Q: What does r2SCAN+rVV10 give for tricarbonyl(trimethylenemethane)ruthenium adsorbed on chlorine-functionalized SiO₂(101) in the α-cristobalite phase with 4.9 Cl per nm² (1.63 nm² cell) (remark: not checked against measurements)?
A: The molecular ΔE_ads (negative for binding) is -0.48 eV.

Q: What does rev-vdW-DF2//r2SCAN+rVV10 give for HfCl4 adsorbed on a full inhibitor layer of N,N-dimethylaniline (bound by PhNMe2 → C8H10N* + ½ H2; 2.0 per nm²), less one molecule per cell, on W (110), bare (1.48 nm² cell) (remark: not checked against measurements)?
A: The molecular ΔE_ads (negative for binding) is -3.16 eV.

Task: estimate the rev-vdW-DF2//r2SCAN+rVV10 result for dicarbonyl(cyclopentadienyl)cobalt adsorbed on a full inhibitor layer of butanethiol (bound by BuSH → C4H9S* + ½ H2; 5.7 per nm²) on Ru (0001), bare (1.57 nm² cell) (remark: not checked against measurements).
Answer: molecular ΔE_ads (negative for binding) -0.33 eV

Task: estimate the r2SCAN+rVV10 result for HfCl4 adsorbed on a full inhibitor layer of HCOOH (bound by HCOOH + NH2* → CHO2* + NH3; 4.3 per nm²), less one molecule per cell, on amorphous Si3N4 with 4.3 NH2 and 4.3 NH per nm² (1.16 nm² cell) (remark: not checked against measurements; one patch of a glass that a learned potential made; the slab has a lower form).
Answer: molecular ΔE_ads (negative for binding) -1.58 eV